Crystal  Space group  Case  Functional  Electron work function [eV]
LiFe6Ge4  No. 166  (01-12) slab  DFT-r2SCAN  4.16
ScFe3B2  No. 191  (21-30) slab  DFT-r2SCAN  3.56